We ran r2SCAN+rVV10 on the band of the umbrella of CH3 bonded to N (mixed with the antisymmetric deformation of CH3 bonded to N; 4 modes per cell) at the reacting site before the step O-H* + O-Hf(NEtMe)3* → (O)2Hf(NEtMe)2* + HNEtMe (earlier: Hf(NEtMe)4 binds at O-H and loses NEtMe as HNEtMe) on a-SiO2 surface at a coverage of 4.1 OH/nm² (1.5 nm² cell) (remark: one small patch, and a learned potential made the glass) and found that its assigned motion's contribution to the vibrational band is 68 %.